When rhombohedral TiHfC$_2$ (R3m, no. 160) is calculated with PBE, the formation energy is -0.24 eV per atom. When VAlS3 (R32) is calculated with PBEsol, the formation energy is -0.99 eV per atom. We ran PET-OMat-S+D3(BJ) (machine-learned potential) on orthorhombic PbZnSeTe (Pmm2, no. 25) and found that its formation energy is -0.30 eV per atom. We ran r²SCAN on tetragonal tantalum dioxyfluoride (P4/mmm, no. 123) and found that its formation energy is -3.14 eV per atom. We ran rev-vdW-DF2 on trigonal InAl$_2$Sb$_3$ (P3m1, no. 156) (remark: doubtful: it includes the strain energy of another functional's geometry) and found that its formation energy is -0.12 eV per atom. When orthorhombic Nb$_2$MoN$_3$ (Immm, no. 71) is calculated with LDA, the formation energy is -1.06 eV per atom. When orthorhombic PbHgSeTe (Pmm2, no. 25) is calculated with PBEsol (remark: doubtful: it includes the strain energy of another functional's geometry), the formation energy is -0.12 eV per atom. When tetragonal Ti$_2$RhAl (P4/mmm, no. 123) is calculated with LAK (remark: doubtful: it includes the strain energy of another functional's geometry), the formation energy is -0.55 eV per atom. In experiments on PbTiO3 (macedonite, P4mm), the formation enthalpy is -1198.7 kJ/mol (298.15 K). We ran PBEsol on cubic lead titanium oxide (Pm$\bar{3}$m, no. 221) (Pmmm prior to relaxation) and found that its formation energy is -2.40 eV per atom. We ran PET-OMAD-S (machine-learned potential) on TaVP2 (C2) and found that its formation energy is -0.96 eV per atom. When orthorhombic Sn$_2$CO$_6$ (C222, no. 21) is calculated with r²SCAN (remark: doubtful: it includes the strain energy of another functional's geometry), the formation energy is -1.19 eV per atom. We ran PBE+D3(BJ) on orthorhombic AlB$_2$As$_3$ (Amm2, no. 38) and found that its formation energy is 0.60 eV per atom. We ran LDA on trigonal Hf$_3$S$_4$Se$_2$ (P$\bar{3}$m1, no. 164) and found that its formation energy is -1.58 eV per atom. We ran PET-OMat-S (machine-learned potential) on rhombohedral PbZnS$_2$ (R3m, no. 160) and found that its formation energy is -0.53 eV per atom. When Cd6STe5 (P-4m2) is calculated with LDA (remark: doubtful: it includes the strain energy of another functional's geometry), the formation energy is -0.39 eV per atom. We ran PW91 on chalcopyrite copper gallium disulfide (initially I$\bar{4}$2d) (remark: doubtful: it includes the strain energy of another functional's geometry) and found that its formation energy is -0.60 eV per atom. When AuCuPdSn (P3m1) is calculated with PBEsol, the formation energy is -0.01 eV per atom. We ran PET-OMAD-S (machine-learned potential) on orthorhombic Ag$_{11}$CuSn$_4$ (Fmm2, no. 42) and found that its formation energy is -0.03 eV per atom. When trigonal CdZn$_3$SeTe$_3$ (P3m1, no. 156) is calculated with MACE-MPA-0 (machine-learned potential), the formation energy is -0.50 eV per atom. We ran MACE-MPA-0 (machine-learned potential) on orthorhombic titanium orthosilicate (Cmmm, no. 65) and found that its formation energy is -2.94 eV per atom. We ran MACE-MPA-0 (machine-learned potential) on cubic AgAl$_3$ (Pm$\bar{3}$m, no. 221) and found that its formation energy is 0.04 eV per atom. We ran PBE+U on orthorhombic CdVO$_3$ (Pnma, no. 62) and found that its formation energy is -2.08 eV per atom. We ran PBEsol on orthorhombic GaAlAsSb (Pmm2, no. 25) and found that its formation energy is -0.21 eV per atom. We ran LDA on Sr2SnNbO6 (P4/mmm) and found that its formation energy is -2.88 eV per atom.